Sc2PdSi2, (100) film, about 13 Å thick (on the ordered crystal's own axes)
functional: hybrid DFT (HSE06)
density of states within about 0.2 eV of the Fermi level: 0.466 states/eV per atom

ZnAl4As4Se [R3m, No. 160], (11-20) slab, slab thickness = 4.0 Å
functional: hybrid DFT (HSE06)
mean distance to the nearest neighbour: 2.378 Å
distance between the film's outermost nuclei: 2.492 Å
shortest distance between two atoms: 2.365 Å

In2B2As3Sb [Cm], neutral In vacancy (next to 2 As and 2 Sb), 48-atom cell
functional: r²SCAN+SOC
density of states within about 0.4 eV of the Fermi level: 0.068 states/eV per atom

ZrCo3B2 [R-3m, No. 166], Zr-site Ti (site 1 of 2), 1 in every 6 substituted
functional: DFT (LDA)
density of states within about 0.4 eV of the Fermi level: 0.589 states/eV per atom

Rb2CdSnTe4 [I-42m, No. 121], (100) slab, slab thickness = 4.4 Å
functional: DFT-PBEsol
surface energy: 0.20 J/m²

Ga4Al2PAs5 [Pm]
functional: hybrid DFT (HSE06)
calculated widest gap near the Fermi level: 2.027 eV
calculated gap between filled and empty levels: 2.027 eV

β-Y2Si2O7 [C2/m], Rh substituting for Si, 1 in 6
functional: OFR2
net spin moment of the cell: 1 μB
largest spin moment on one atom: 0.546 μB

Ti2SnN, (11-20) thin film, ~8 Å thick, indexed on the ordered crystal's axes, outermost Sn replaced by Ge
functional: vdW-DF-cx
work function: 3.26 eV

WTlOBr4 [P-1], S substituting for O, 1 in 4
functional: optB88-vdW
density of states within about 0.4 eV of the Fermi level: 0.486 states/eV per atom

Ga2MnWO8 [Cmmm, No. 65]
functional: r²SCAN+rVV10
largest spin moment on one atom: 2.601 μB

ZrP2O6F2 [P-3m1, No. 164], isolated sheet, 2-layer slab
functional: r²SCAN+D3(BJ)-ATM
calculated smallest direct gap: 4.859 eV

Ta5VCo10 [Immm, No. 71]
functional: hybrid DFT (HSE06)
remark: doubtful: it includes the strain energy of another functional's geometry
formation energy: -0.04 eV per atom

Mo3IrPt2 [P2/m], (001) surface, 13.3 Å film
functional: DFT-PBEsol
work function: 5.17 eV

Ga3B3NAs5 [P2, No. 3], As-site Se (site 1 of 3), 1 in every 10 substituted
functional: DFT (r2SCAN)
lattice constant a: 5.064 Å
lattice constant b: 5.196 Å
lattice constant c: 7.971 Å
mean distance from the doped site to its 4 nearest neighbours: 2.519 Å
change in volume per atom: 2.428 %

MgScInS4 [Imma, No. 74], S-site As (next to 1 In, 2 Mg and 1 Sc), 1 in every 16 substituted
functional: DFT (LDA)
remark: doubtful: it includes the strain energy of another functional's geometry
substitution energy: 2.92 eV

fergusonite LuNbO4, Nb-site Mn, 1 in every 4 substituted
functional: rev-vdW-DF2
remark: doubtful: it includes the strain energy of another functional's geometry
substitution energy: 5.25 eV

CsZnAs [C2/m, No. 12], As-site Sn, 1 in every 12 substituted
functional: DFT (r2SCAN)
remark: doubtful
net spin moment of the cell: 0.333 μB
largest spin moment on one atom: 0.067 μB

TiNb2Mo5 [I4/mmm, No. 139], Ti-site Hf, 1 in every 4 substituted
functional: r²SCAN+SOC
remark: doubtful: it includes the strain energy of another functional's geometry
substitution energy: 0.29 eV

Zr3CN [R3m, No. 160], neutral N monovacancy, pure-element reservoirs, 35-atom supercell
functional: DFT-PBEsol
formation energy: 3.83 eV

PtCoO2 [R-3m, No. 166], Pt-site Ca, x_Ca = 7.69%
functional: r²SCAN+SOC
density of states within about 0.4 eV of the Fermi level: 0.127 states/eV per atom

Ba4Au2O [I4/mmm, No. 139]
functional: DFT (r2SCAN)
density of states within about 0.4 eV of the Fermi level: 0.809 states/eV per atom

Li2SeI6 [R-3]
functional: r²SCAN+D3(BJ)
hole mass (harmonic mean over directions): 0.795 m_e

Hf4CuGaC2 [P-6m2, No. 187], Cu-site Ni, 1 in every 4 substituted
functional: MS0
density of states within about 0.4 eV of the Fermi level: 0.439 states/eV per atom

V3Cr3Pd2 [R32]
functional: DFT-PBEsol
formation energy: 0.01 eV per atom